DFT results

- Sr2Fe3O8 (space group P-1): DFT-HSE06 calculated Eg 2.34 eV
- AuScS₂ (space group No. 166): the Bethe-Salpeter equation (on r²SCAN's bands) BSE binding energy of the lowest singlet exciton 0.172 eV, first bright exciton's oscillator strength in its most strongly absorbed polarisation 1.44 per nm³, total oscillator strength per unit volume of the lowest-energy bright exciton 0.96 per nm³, offset above S1 of the lowest singlet exciton that is not optically dark 16 meV, splitting between the lowest singlet and the lowest bright exciton 20 meV
- NdCuO2 (space group R-3m): DFT-r2SCAN bulk modulus B 117 GPa
- K₅NaNi₅(P₂O₇)₄ (space group No. 1): r²SCAN+U bulk modulus B 53 GPa
- FeIrO4 (space group I41md), temperature: 300, mass of: Ir, mass: 55.9: Boltzmann equation in r²SCAN+U, with Ir's mass set to 55.9 (remark: without scattering by electrons or spins) orientation-averaged phonon thermal conductivity at 300 K from the Boltzmann transport equation using r²SCAN+U and a modified mass for one element 15.85 W/(m K), phonon thermal conductivity κph in the best heat-conducting direction at 300 K with the mass of one atomic species altered (Boltzmann transport, r2SCAN with a Hubbard U correction) 16.22 W/(m K), lowest directional κL at 300 K (r2SCAN+U, phonon BTE, one element's mass altered) 15.67 W/(m K), κL,max/κL,min at 300 K with the mass of one element modified (r²SCAN+U, BTE) 1.03, average isotopically pure lattice thermal conductivity at 300 K (BTE, r2SCAN+U, atomic mass of one element modified) 15.91 W/(m K), a-axis phonon thermal conductivity κph at T = 300 K (Boltzmann transport, r2SCAN with Hubbard U, one element's mass artificially changed) 15.67 W/(m K)
- CuMg₂InS₄ (space group No. 121): Boltzmann equation in r²SCAN+rVV10 coherence fraction κC/(κP + κC) at 300 K from r2SCAN BTE calculations 1.90 %, ratio of largest to smallest principal lattice thermal conductivity at 300 K from the phonon Boltzmann equation at the r²SCAN level 1.33, minimum principal component of κph(300 K) from the BTE at the r²SCAN level 7.04 W/(m K), mean fractional phonon linewidth ⟨Γ/ω⟩ at T = 300 K from vdW-corrected r²SCAN 2.2 %, direction-averaged lattice contribution to the thermal conductivity at 300 K from Boltzmann transport theory at the r2SCAN level 8.58 W/(m K)
- Ag₂CuAsSe₄ (space group No. 82): DFT-r2SCAN hyperbolic bandwidth 0.00 eV, chroma 9, lightness L* 61, a* -1, b* color value (+ yellow, − blue) -9, total solar absorptance of a smooth, flat surface 67 %
- Ra₂MnS₃ (space group No. 62): r²SCAN+rVV10 (remark: without scattering by spins) r2SCAN-BTE κl ∥ a at 300 K 2.01 W/(m K), lattice thermal conductivity along the b axis at 300 K (BTE, r2SCAN) 2.95 W/(m K), c-axis phonon thermal conductivity κph at T = 300 K (Boltzmann transport equation, r²SCAN meta-GGA) 1.88 W/(m K), isotope-pure κph at T = 300 K, averaged over directions (BTE, r2SCAN) 2.28 W/(m K), largest eigenvalue of κ_lat (r2SCAN, phonon BTE, T = 300 K) 2.95 W/(m K)
- Ag₂CuAsS₄ (space group No. 82): DFT-HSE06 frequency of the highest optical mode at Γ calculated with the HSE06 hybrid functional, neglecting LO–TO splitting 383 1/cm, band strength A of the most intense infrared absorption with the HSE06 hybrid functional 587 km/mol per formula unit, HSE06 total integrated infrared absorption intensity per unit volume 8.19 km/mol per Å³, fraction of the total IR intensity in the strongest line (HSE06) 42 %, wavenumber of the most intense infrared band calculated with HSE06 382 1/cm
- perovskite YbCrO₃: r²SCAN+U crystal density 8.47 g/cm³, decomposition energy (negative if stable) -32 meV atom⁻¹
- HfTiSb (space group I4/mmm): DFT-r2SCAN bulk modulus B 128 GPa
- antiperovskite K₃AuO, (100) surface: DFT-r2SCAN surface energy per unit area 0.26 J/m²
- Bi2ZnFe2O8(OH)2 (space group P21/c): r²SCAN+U average volume per atom 12.2 Å³ per atom
- Ba₂AuCd₅ (space group No. 38): DFT-r2SCAN net magnetic moment μ 0.00 μ_B/atom
- SrCu4P3 (space group P4/mmm): linear response in r²SCAN electron-phonon coupling parameter λel-ph 0.32
- Sr₄PtCu₃ (space group No. 25): DFT-r2SCAN ratio of the two largest principal plasma energies (smaller/larger) 0.75, total solar absorptance of a smooth, flat surface 44 %, T_vis (daylight, 10 nm thick film) 42 %, LSPR quality factor −ε′/ε″ (λ = 633 nm) 0.40, optical reflectivity at a wavelength of 633 nm 55 %, variation of reflectance R with polarisation at 633 nm 20 points